- Mo(110)-(2×1)-O (θ = 1/2, 3-fold hollow sites), N atom (bonded to 2 C and Hf, and to Mo of the surface; one of 2 alike) of intact adsorbed Hf(NEtMe)4, adsorbed at a surface density of 0.55 × 10¹⁴ per cm²: RPBE ΔSCF on r2SCAN+rVV10 geometries (remark: not checked against measurements; at best metastable, as a reacted form is lower) core-level N 1s binding-energy shift (relative to N bonded to 2 C and Hf in gaseous Hf(NEtMe)4, after adding the adsorbate-free surface's work function) -0.08 eV
- Si–N scission in SiCN by F⁻(aq) with NH$_{4}$⁺(aq) (cluster model: Si(CH$_{3}$)(NH$_{2}$)$_{2}$-NHSiH$_{3}$), associative mechanism, 3 additional explicit waters, preformed etchant complex at 1 mol/L: PBE0-D3(BJ)/SMD//B3LYP-D4 (remark: this method missed its lab check) fourth transition-state free energy with respect to infinitely separated reactants (silicon–nitrogen bond cleavage, 25 °C) 32.9 kJ mol⁻¹, Gibbs energy ΔG of the post-reactive complex relative to the reactants at infinite separation (25 °C) -28.0 kJ mol⁻¹